Simulation summary

1. the reaction Al(iPr-amd)Cl* → AlCl* + iPr-amd* on Al/Ni-terminated NiAl(110), iPr-amd: N,N'-diisopropylacetamidinate: harmonic transition-state theory on rev-vdW-DF2 (remark: this method missed its lab check on barriers; the saddle has no imaginary mode on a rigid slab; DFT didn't follow the whole path) decadic logarithm of the forward rate coefficient in s⁻¹ at 200 °C 0.7, decadic logarithm of the forward rate coefficient in s⁻¹ at 300 °C 2.5, decadic logarithm of the forward rate coefficient in s⁻¹ at 400 °C 3.7, log₁₀(k_−1/s⁻¹), reverse step, per site with θ = 1 for each reacting adsorbate, T = 300 °C 8.1
2. dissociation of Al(CH₃CH(CH₂)CH₃)3Br* into Al(CH₃CH(CH₂)CH₃)2Br* and CH₃CH(CH₂)CH₃* on Al/Sc-terminated Al₃Sc(111): harmonic transition-state theory on r²SCAN+rVV10//rev-vdW-DF2 (remark: the same calculation in rev-vdW-DF2 missed its lab check on barriers) decadic logarithm of the forward rate coefficient in s⁻¹ at 200 °C 6.1, decadic logarithm of the forward rate coefficient in s⁻¹ at 300 °C 7.2, decadic logarithm of the forward rate coefficient in s⁻¹ at 400 °C 8.0, log₁₀(k_−1/s⁻¹), reverse step, per site with θ = 1 for each reacting adsorbate, T = 300 °C 1.4
3. reaction Ru(chd)(CO)3* + O* → Ru(cyclo[CH2CHCHCHCHCH])(CO)3* + OH* on Ru(10-11), chd: 1,3-cyclohexadiene: harmonic transition-state theory on RPBE//rev-vdW-DF2 (remark: a lower path, on which other bonds change too, may exist) log₁₀(k1/s⁻¹), forward step, per site with θ = 1 for each adsorbed reactant, T = 200 °C -4.4, log₁₀(k1/s⁻¹), forward step, per site with θ = 1 for each adsorbed reactant, T = 300 °C -1.4, log₁₀(k1/s⁻¹), forward step, per site with θ = 1 for each adsorbed reactant, T = 400 °C 0.7, log₁₀(k_−1/s⁻¹), reverse step, per site with θ = 1 for each reacting adsorbate, T = 300 °C 0.3
4. CH₂CHC(O)CHCHC* → CH₂CHC(O)CHCC* + H* on Rh(211): harmonic transition-state theory on r²SCAN+rVV10//rev-vdW-DF2 (remark: the same calculation in rev-vdW-DF2 missed its lab check on barriers; the slab's lower magnetic state isn't used) decadic logarithm of the forward rate coefficient in s⁻¹ at 200 °C 5.8, decadic logarithm of the forward rate coefficient in s⁻¹ at 300 °C 7.2, decadic logarithm of the forward rate coefficient in s⁻¹ at 400 °C 8.2, log₁₀(k_−1/s⁻¹), reverse step, per site with θ = 1 for each reacting adsorbate, T = 300 °C 5.0
5. the reaction MoO(C2H5)Cl2* → MoO(C2H4)Cl2* + H* on Mo(110): harmonic transition-state theory on RPBE//rev-vdW-DF2 decadic logarithm of the forward rate coefficient in s⁻¹ at 200 °C 6.3, decadic logarithm of the forward rate coefficient in s⁻¹ at 300 °C 7.5, decadic logarithm of the forward rate coefficient in s⁻¹ at 400 °C 8.3, log₁₀(k_−1/s⁻¹), reverse step, per site with θ = 1 for each reacting adsorbate, T = 300 °C 3.7
6. loss of one H atom from adsorbed CH₃NH₂ to the Al/Co-terminated CoAl(110) surface, leaving CH₃NH* and H*: harmonic transition-state theory on r²SCAN+rVV10//rev-vdW-DF2 (remark: the same calculation in rev-vdW-DF2 missed its lab check on barriers; the slab's lower magnetic state isn't used) decadic logarithm of the forward rate coefficient in s⁻¹ at 200 °C 4.4, decadic logarithm of the forward rate coefficient in s⁻¹ at 300 °C 5.9, decadic logarithm of the forward rate coefficient in s⁻¹ at 400 °C 6.9, log₁₀(k_−1/s⁻¹), reverse step, per site with θ = 1 for each reacting adsorbate, T = 300 °C 1.0, log10 of the reactive sticking probability at 300 °C -0.5
7. the reaction SiClOC(CH3)(CHC(CH3)(O))* → SiOC(CH3)(CHC(CH3)(O))* + Cl* on Si-terminated CoSi2(111): harmonic transition-state theory on RPBE//rev-vdW-DF2 decadic logarithm of the forward rate coefficient in s⁻¹ at 200 °C 0.5, decadic logarithm of the forward rate coefficient in s⁻¹ at 300 °C 2.6, decadic logarithm of the forward rate coefficient in s⁻¹ at 400 °C 4.1, log₁₀(k_−1/s⁻¹), reverse step, per site with θ = 1 for each reacting adsorbate, T = 300 °C 0.1
8. reaction Rh(acac)3* → Rh(CH3C(O)CC(CH3)O)(acac)2* + H* on Al/Rh-terminated RhAl(110), acac: acetylacetonate: harmonic transition-state theory on RPBE//rev-vdW-DF2 (remark: the reactant is unbound in this method, so this means little) decadic logarithm of the forward rate coefficient in s⁻¹ at 200 °C 4.7, decadic logarithm of the forward rate coefficient in s⁻¹ at 300 °C 6.2, decadic logarithm of the forward rate coefficient in s⁻¹ at 400 °C 7.3
9. the reaction CH3C(O)CH2O* → CH2C(O)CH2O* + H* on Cu(111): harmonic transition-state theory on RPBE//rev-vdW-DF2 decadic logarithm of the forward rate coefficient in s⁻¹ at 200 °C -2.6, decadic logarithm of the forward rate coefficient in s⁻¹ at 300 °C 0.0, decadic logarithm of the forward rate coefficient in s⁻¹ at 400 °C 1.7, log₁₀(k_−1/s⁻¹), reverse step, per site with θ = 1 for each reacting adsorbate, T = 300 °C 8.7
10. reaction Ru(Me-amd)* → Ru* + Me-amd* on Al-terminated RuAl(100), Me-amd: N,N'-dimethylacetamidinate: harmonic transition-state theory on rev-vdW-DF2 (remark: this method missed its lab check on barriers) decadic logarithm of the forward rate coefficient in s⁻¹ at 200 °C 7.3, decadic logarithm of the forward rate coefficient in s⁻¹ at 300 °C 8.1, decadic logarithm of the forward rate coefficient in s⁻¹ at 400 °C 8.6, log₁₀(k_−1/s⁻¹), reverse step, per site with θ = 1 for each reacting adsorbate, T = 300 °C 1.0
11. reaction Ni(Me-amd)* → Ni(CH3NC(CH3)NCH2)* + H* on Ni-terminated δ-Ni2Si(100) (axes b < a < c), Me-amd: N,N'-dimethylacetamidinate: harmonic transition-state theory on RPBE//rev-vdW-DF2 (remark: the barrier may be too low, as DFT didn't follow the whole path) decadic logarithm of the forward rate coefficient in s⁻¹ at 200 °C 5.0, decadic logarithm of the forward rate coefficient in s⁻¹ at 300 °C 6.4, decadic logarithm of the forward rate coefficient in s⁻¹ at 400 °C 7.4, log₁₀(k_−1/s⁻¹), reverse step, per site with θ = 1 for each reacting adsorbate, T = 300 °C 8.3
12. the reaction CHCHCHCHCCHC* → CCHCHCHCCHC* + H* on Ni(111): harmonic transition-state theory on rev-vdW-DF2 (remark: this method missed its lab check on barriers) decadic logarithm of the forward rate coefficient in s⁻¹ at 200 °C 8.9, decadic logarithm of the forward rate coefficient in s⁻¹ at 300 °C 9.7, decadic logarithm of the forward rate coefficient in s⁻¹ at 400 °C 10.3, log₁₀(k_−1/s⁻¹), reverse step, per site with θ = 1 for each reacting adsorbate, T = 300 °C 8.2
13. the reaction AlH3F* → AlH3* + F* on Al/Ir-terminated IrAl(110): harmonic transition-state theory on optB88-vdW//rev-vdW-DF2 (remark: the same calculation in rev-vdW-DF2 missed its lab check on barriers) decadic logarithm of the forward rate coefficient in s⁻¹ at 200 °C -0.8, decadic logarithm of the forward rate coefficient in s⁻¹ at 300 °C 1.7, decadic logarithm of the forward rate coefficient in s⁻¹ at 400 °C 3.4
14. SiCl₂* → SiCl* + Cl* on the Si-terminated C54-TiSi₂(111) surface: harmonic transition-state theory on rev-vdW-DF2 (remark: this method missed its lab check on barriers; the saddle has no imaginary mode on a rigid slab; the surface itself rearranges) decadic logarithm of the forward rate coefficient in s⁻¹ at 200 °C 7.1, decadic logarithm of the forward rate coefficient in s⁻¹ at 300 °C 8.0, decadic logarithm of the forward rate coefficient in s⁻¹ at 400 °C 8.6, log₁₀(k_−1/s⁻¹), reverse step, per site with θ = 1 for each reacting adsorbate, T = 300 °C 9.2, log10 of the reactive sticking probability at 300 °C 0.0
15. loss of one H atom from adsorbed H₂O to the Ni/Si-terminated NiSi(111) surface, leaving OH* and H*: harmonic transition-state theory on rev-vdW-DF2 (remark: this method missed its lab check on barriers) decadic logarithm of the forward rate coefficient in s⁻¹ at 200 °C 10.8, decadic logarithm of the forward rate coefficient in s⁻¹ at 300 °C 11.0, decadic logarithm of the forward rate coefficient in s⁻¹ at 400 °C 11.2, log₁₀(k_−1/s⁻¹), reverse step, per site with θ = 1 for each reacting adsorbate, T = 300 °C -2.0, log10 of the reactive sticking probability at 300 °C -0.2
16. reaction Al(N(CH3)2)(C2H5)* → Al(N(CH3)2)* + C2H5* on Al-terminated γ-TiAl(110): harmonic transition-state theory on r²SCAN+rVV10//rev-vdW-DF2 (remark: the same calculation in rev-vdW-DF2 missed its lab check on barriers; the slab's lower magnetic state isn't used) decadic logarithm of the forward rate coefficient in s⁻¹ at 200 °C 3.7, decadic logarithm of the forward rate coefficient in s⁻¹ at 300 °C 5.5, decadic logarithm of the forward rate coefficient in s⁻¹ at 400 °C 6.8, log₁₀(k_−1/s⁻¹), reverse step, per site with θ = 1 for each reacting adsorbate, T = 300 °C 13.1
17. the reaction WCl5* + H* → WCl4* + HCl* on W(110): harmonic transition-state theory on rev-vdW-DF2 (remark: this method missed its lab check on barriers; the barrier may be far too high, as the path may not begin at the reactant's lowest pose; only an estimate, as no saddle converged) log₁₀(k1/s⁻¹), forward step, per site with θ = 1 for each adsorbed reactant, T = 200 °C -9.4, log₁₀(k1/s⁻¹), forward step, per site with θ = 1 for each adsorbed reactant, T = 300 °C -5.0, log₁₀(k1/s⁻¹), forward step, per site with θ = 1 for each adsorbed reactant, T = 400 °C -1.9, log₁₀(k_−1/s⁻¹), reverse step, per site with θ = 1 for each reacting adsorbate, T = 300 °C 6.9
18. CH₂NH₂* → CH₂NH* + H* on Ir(111): harmonic transition-state theory on optB88-vdW//rev-vdW-DF2 (remark: the same calculation in rev-vdW-DF2 missed its lab check on barriers) decadic logarithm of the forward rate coefficient in s⁻¹ at 200 °C 1.6, decadic logarithm of the forward rate coefficient in s⁻¹ at 300 °C 3.6, decadic logarithm of the forward rate coefficient in s⁻¹ at 400 °C 5.1, log₁₀(k_−1/s⁻¹), reverse step, per site with θ = 1 for each reacting adsorbate, T = 300 °C 4.2
19. the reaction SiI* + H* → HI* + Si* on Si-terminated ZrSi2(021) (axes c < a < b): harmonic transition-state theory on r²SCAN+rVV10//rev-vdW-DF2 (remark: the same calculation in rev-vdW-DF2 missed its lab check on barriers; a lower path, on which other bonds change too, may exist; only an estimate, as no saddle converged) log₁₀(k1/s⁻¹), forward step, per site with θ = 1 for each adsorbed reactant, T = 200 °C -5.2, log₁₀(k1/s⁻¹), forward step, per site with θ = 1 for each adsorbed reactant, T = 300 °C -2.0, log₁₀(k1/s⁻¹), forward step, per site with θ = 1 for each adsorbed reactant, T = 400 °C 0.3, log₁₀(k_−1/s⁻¹), reverse step, per site with θ = 1 for each reacting adsorbate, T = 300 °C 11.2
20. reaction cyclo[CCCHCHCHCH]* → CHCHCHCCCH* on Si-terminated hexagonal MoSi2(10-11): harmonic transition-state theory on r²SCAN+rVV10//rev-vdW-DF2 (remark: the same calculation in rev-vdW-DF2 missed its lab check on barriers) decadic logarithm of the forward rate coefficient in s⁻¹ at 200 °C -7.2, decadic logarithm of the forward rate coefficient in s⁻¹ at 300 °C -3.8, decadic logarithm of the forward rate coefficient in s⁻¹ at 400 °C -1.3, log10 kr (s⁻¹) for the reverse reaction at 300 °C 2.4
21. ligand dissociation (Al(CH₃CH(CH₂)CH₃)3F* → Al(CH₃CH(CH₂)CH₃)2F* + CH₃CH(CH₂)CH₃*) on the Al termination of Al₃Ti(110): harmonic transition-state theory on optB88-vdW//rev-vdW-DF2 (remark: the same calculation in rev-vdW-DF2 missed its lab check on barriers; an earlier saddle may be higher; only an estimate, as no saddle converged) decadic logarithm of the forward rate coefficient in s⁻¹ at 200 °C 8.4, decadic logarithm of the forward rate coefficient in s⁻¹ at 300 °C 9.3, decadic logarithm of the forward rate coefficient in s⁻¹ at 400 °C 9.9, log₁₀(k_−1/s⁻¹), reverse step, per site with θ = 1 for each reacting adsorbate, T = 300 °C 8.7
22. elementary step SiI₃N(C(CH₃)(NCH₃))(CH₃)* → SiI₃* + Me-amd* over Si-terminated RhSi(011) (structure type MnP, b < a < c setting), Me-amd: N,N'-dimethylacetamidinate: harmonic transition-state theory on rev-vdW-DF2 (remark: this method missed its lab check on barriers; a lower, chelated state may have been missed; only an estimate, as no saddle converged; a reactant or product has no intact minimum; further bonds break past the saddle) decadic logarithm of the forward rate coefficient in s⁻¹ at 200 °C 8.1, decadic logarithm of the forward rate coefficient in s⁻¹ at 300 °C 9.1, decadic logarithm of the forward rate coefficient in s⁻¹ at 400 °C 9.8
23. cyclo[CH(SiCl₃)CHCHCHCH]* ⟶ (Cp)* + SiCl₃* on NiSi₂(111) with Si termination: harmonic transition-state theory on optB88-vdW//rev-vdW-DF2 (remark: the same calculation in rev-vdW-DF2 missed its lab check on barriers) decadic logarithm of the forward rate coefficient in s⁻¹ at 200 °C -1.5, decadic logarithm of the forward rate coefficient in s⁻¹ at 300 °C 1.2, decadic logarithm of the forward rate coefficient in s⁻¹ at 400 °C 3.0, log₁₀(k_−1/s⁻¹), reverse step, per site with θ = 1 for each reacting adsorbate, T = 300 °C -1.9, log10 of the reactive sticking probability at 300 °C -4.7
24. the reaction Al(N(CH3)2)Cl* → Al(N(CH3)2)* + Cl* on Al-terminated θ-CuAl2(001): harmonic transition-state theory on r²SCAN+rVV10//rev-vdW-DF2 (remark: the same calculation in rev-vdW-DF2 missed its lab check on barriers; the surface itself rearranges) decadic logarithm of the forward rate coefficient in s⁻¹ at 200 °C 3.9, decadic logarithm of the forward rate coefficient in s⁻¹ at 300 °C 5.4, decadic logarithm of the forward rate coefficient in s⁻¹ at 400 °C 6.5, log₁₀(k_−1/s⁻¹), reverse step, per site with θ = 1 for each reacting adsorbate, T = 300 °C 10.4
25. splitting of CCCCC* into CCC* and C2* on the TaSi₂(101̄2) surface with silicon as the outermost layer: harmonic transition-state theory on RPBE//rev-vdW-DF2 (remark: the surface itself rearranges) decadic logarithm of the forward rate coefficient in s⁻¹ at 200 °C 3.3, decadic logarithm of the forward rate coefficient in s⁻¹ at 300 °C 5.1, decadic logarithm of the forward rate coefficient in s⁻¹ at 400 °C 6.4, log₁₀(k_−1/s⁻¹), reverse step, per site with θ = 1 for each reacting adsorbate, T = 300 °C 1.7
26. transfer of one I atom from adsorbed cyclo[CH(SiI₃)CHCHCHCH] to the surface, giving cyclo[CH(SiI₂)CHCHCHCH]*, on the silicon-terminated (101̄2) facet of NbSi₂: harmonic transition-state theory on optB88-vdW//rev-vdW-DF2 (remark: the same calculation in rev-vdW-DF2 missed its lab check on barriers; the surface itself rearranges; the barrier may be too low, as DFT didn't follow the whole path) decadic logarithm of the forward rate coefficient in s⁻¹ at 200 °C 8.6, decadic logarithm of the forward rate coefficient in s⁻¹ at 300 °C 9.4, decadic logarithm of the forward rate coefficient in s⁻¹ at 400 °C 10.0, log10 of the reactive sticking probability at 300 °C 0.0
27. SiFN(CH₃)₂* → N(CH₃)₂* + SiF* step on ruthenium/silicon-terminated CsCl-type RuSi(110): harmonic transition-state theory on optB88-vdW//rev-vdW-DF2 (remark: the same calculation in rev-vdW-DF2 missed its lab check on barriers) decadic logarithm of the forward rate coefficient in s⁻¹ at 200 °C 2.8, decadic logarithm of the forward rate coefficient in s⁻¹ at 300 °C 4.6, decadic logarithm of the forward rate coefficient in s⁻¹ at 400 °C 5.9, log₁₀(k_−1/s⁻¹), reverse step, per site with θ = 1 for each reacting adsorbate, T = 300 °C 11.9